rock salt columbium carbide(001) surface (Fm-3m, cubic), film thickness 17.9 Å; PBEsol (remark: doubtful: it includes the strain energy of another functional's geometry); surface energy 1.7 J/m2; vs experimental value: NbC (Fm-3m): mean surface energy = 2.35 J/m²
Pb6SeS5 (C2/m), Bi substituting for Pb (site 1 of 2), 16.7% Bi; PBE; lattice constant b 12.62 Å; mean distance from the doped site to its 6 nearest neighbours 2.922 Å; change in volume per atom -0.536 %
Bi3SbTe6, neutral Bi vacancy (site 1 of 3) in a sheet, 20-atom cell, from the pure elements; PBEsol+D3 (remark: doubtful: it includes the strain energy of another functional's geometry); formation energy 2.3 eV
tetragonal lithium calcium germanate (Li2CaGeO4) (I-42m, tetragonal), (100)-oriented surface, film thickness 7.7 Å; PBE (remark: doubtful: it includes the strain energy of another functional's geometry); surface energy 1.0 J/m2
tetragonal Sr2ZrSnO6 (I4/m, tetragonal); SCAN; mean electron effective mass 0.53 m_e
RuRh (C2/m), (001) surface, 9.2 Å film; PBE; computed band gap 0.0 eV
monoclinic InGa4P3As2 (Cm, monoclinic); PET-OMAD-S (machine-learned potential); lowest optical phonon at the zone centre (negative if imaginary) 51.35 cm⁻¹
AuGa, (001)-oriented film, roughly 10 angstroms thick; PBE; density of states within about 0.2 eV of the Fermi level 0.473 states/eV per atom
triclinic Mg2La12InPb (P1, triclinic); r2SCAN; density of states within about 0.4 eV of the Fermi level 1.184 states/eV per atom; energy of mixing from MgLa6In and MgLa6Pb in the Cm structure -1.530 meV/atom
monoclinic MgSnO2 (Pm, monoclinic), Al on the Mg site (Al_Mg) (site 2 of 3), 1 out of 6; PBE+D3(BJ); substitution energy 0.7 eV
trigonal Ga2AlP3(11-20) surface (P3m1, trigonal), film thickness 5.8 Å; HSE06@PBE; ionization energy 6.0 eV
rhombohedral zinc germanium dinitride (ZnGeN2) (R3m, rhombohedral), Au on the Zn site (Au_Zn), 1 out of 7; PBEsol; net spin moment of the cell 0.978 μB; largest spin moment on one atom 0.229 μB